DFT results

ordered HgS₀.₅Te₀.₅ (P6₃mc, No. 186), neutral interstitial S, 32 atoms per supercell, pure elements as reference / r²SCAN / formation energy: 2.06 eV
HgCdSTe (112̄0) (R3m, No. 160), film thickness 8.7 Å / LDA / electron affinity: 4.48 eV
Sn₂SiGeO₈ (Immm, No. 71) / LDA / volume: 10.1 Å³/atom
Ga₅BAs₆ (P31m, No. 157) / HSE06@PBE / calculated band gap: 1.08 eV
MgCdZnO3 (Cm), neutral Cd vacancy (site 1 of 2), 36-atom cell / r²SCAN / mean outward shift of the defect site's first shell of neighbours: 0.109 Å / largest shift of a host atom: 0.126 Å
HfCaO₂F₂ (112̄0) (R3m, No. 160), film thickness 3.7 Å / LDA / mean distance to the nearest neighbour: 2.035 Å / distance between the film's outermost nuclei: 2.646 Å / shortest distance between two atoms: 1.927 Å
GeSiO4 (Pmn21), (100) surface, 5.6 Å film / LDA / electron affinity: 5.76 eV
hexagonal La2O3 (P-3m1), (0001) surface, 12.1 Å film / LDA (VWN) / calculated band gap: 3.95 eV [measured: bulk La2O3 (P-3m1): band gap 6.0 eV]
Ti₃O₂ (R3̄c, No. 167) / PBE (remark: doubtful) / density of states within about 0.2 eV of the Fermi level: 0.315 states/eV per atom
KRb₂F₃ (C2/c, No. 15) / PBE (remark: doubtful) / hole mass (harmonic mean over directions): 2.731 m_e
TiCdPAs (R3m, No. 160) / PBE / bulk modulus: 56 GPa
BiSb₃Se₃Te₃ (P1, No. 1), neutral vacancy on the Sb sublattice (next to 4 Se and 2 Te), 30 atoms per supercell, pure elements as reference / LDA (remark: doubtful) / formation energy: 1.52 eV
AgAu (112̄0) (P6̄m2, No. 187), film thickness 5.7 Å / PBE / work function: 4.52 eV
InBi₄SbTe₉ (Cm, No. 8), 2D sheet, 1 layer thick / vdW-DF-cx (remark: doubtful: it includes the strain energy of another functional's geometry) / formation energy: -0.14 eV/atom
Co₂MoTi₃ (110) (Fmm2, No. 42), film thickness 6.4 Å / PBE / mean distance to the nearest neighbour: 2.422 Å / distance between the film's outermost nuclei: 5.269 Å / shortest distance between two atoms: 2.300 Å
ordered Sn₀.₅Ge₀.₅N (010) (Ima2, No. 46), film thickness 7.8 Å / PET-OMat-S (machine-learned potential) / surface energy: 0.93 J/m2